Computed values

DD-r²SCANH with spin-orbit coupling predicts that Mg8CdZn3Te12 (P1) has a theoretical electronic band gap of 3.20 eV.
r²SCAN+rVV10 gives the (100) surface plane of Nb5Te4 (No. 87) a specific surface energy of 0.64 J m-2.
DFT-r2SCAN gives a neutral v_O center in vanadium antimonate (VSbO4) (No. 109) (O-rich) a ΔEf of 3.76 eV.
r²SCAN+rVV10 predicts that meisserite (Na5UO2(HSO4)(SO4)3·H2O) has a mass per unit volume of 3.40 g/cc, a decomposition energy (negative if stable) of 0 meV atom⁻¹ and an atomization energy per atom of 4.61 eV atom⁻¹.
DFT-HSE06 gives CsLaW2O8 (P4/nnc) a mean atomic volume of 17.6 A^3/atom.
DFT-r2SCAN predicts that Er3NiAl3Ge2 (No. 189) has a formation energy per atom of -0.82 eV atom⁻¹.
HSEsol predicts that PbMg8Hg8Zn15Se32 (No. 81) has a formation energy per atom of -0.82 eV atom⁻¹.
DFT-r2SCAN predicts that a dilute Cu dopant in C40 niobium disilicide has a Cu solution enthalpy of 0.88 eV, a solution energy of Cu at the solubility limit of 1.16 eV and a volume change per Cu solute atom of 1.2 Å^3.
r²SCAN+U+rVV10 gives spinel zinc gallate (no spin) a mass per unit volume of 6.23 g/cc. Experiment gives ZnGa2O4 (Fd-3m) a density of 6.1544 g/cm³.
r²SCAN+rVV10 predicts that Sr2OS (No. 129) has a formation energy per atom of -2.62 eV atom⁻¹.
r²SCANh gives Zn8Ge3Si4CP16 (No. 82) a mean atomic volume of 18.6 A^3/atom.
derived from HSE06, and from the study of doping limits (r²SCAN+rVV10, against HSE06's band edges) predicts that chalcopyrite zinc silicon phosphide has a separation of the n-type and p-type Fermi-level pinning energies of 2.10 eV.
DFT-r2SCAN gives the (210) surface plane of iron diboride (FeB2) (No. 62) (no spin) a WF of 4.60 eV.
r²SCAN+rVV10 gives Ho5V2O12 (No. 12) (remark: 4f moments left out; the magnetic order is undecided) a largest atomic magnetic moment of 0.40 Bohr magnetons, a μ0M of 0.05 T and a lowest energy among non-FM spin configurations, referenced to FM of -3 meV per magnetic atom.
r²SCANh gives TbPdAs (No. 62) a mass per unit volume of 9.80 g/cc and a decomposition energy (negative if stable) of -22 meV atom⁻¹.
DFT-r2SCAN gives Li2PbSiO4 (No. 152) a mass per unit volume of 5.59 g/cc, a decomposition energy (negative if stable) of 30 meV atom⁻¹ and an atomization energy per atom of 5.08 eV atom⁻¹.